Simulation summary

According to hybrid DFT (HSE06), Ba6SbP3 (P21/m) has a calculated band gap of 1.09 eV. At the hybrid DFT (HSE06) level, Al2NiGeO6 (R3) shows a calculated band gap of 5.47 eV. According to hybrid DFT (HSE06), Cd2SrTl3F9 (P-3m1) has a calculated band gap of 5.37 eV. At the hybrid DFT (HSE06) level, SnCo2Y2 (Cmmm) shows a calculated band gap of 0.00 eV. At the hybrid DFT (HSE06) level, RuTlK2Cl6 (P-1) shows a calculated band gap of 1.96 eV. At the hybrid DFT (HSE06) level, Na3CoPd3O8 (C2/m) shows a calculated band gap of 1.63 eV. At the hybrid DFT (HSE06) level, Fe3Mn3Te2O16 (P1) shows a calculated band gap of 2.19 eV. According to hybrid DFT (HSE06), NiS2O6 (R3) has a calculated band gap of 4.87 eV. According to hybrid DFT (HSE06), SrAgAs (P-62m) has a calculated band gap of 0.00 eV. According to hybrid DFT (HSE06), Sc7PS5 (Cmcm) has a calculated band gap of 0.00 eV. According to hybrid DFT (HSE06), AmI3O9 (P21/c) has a calculated band gap of 3.35 eV. According to r2SCAN+rVV10, PtH2Br4 (P-1) has a calculated band gap of 1.75 eV.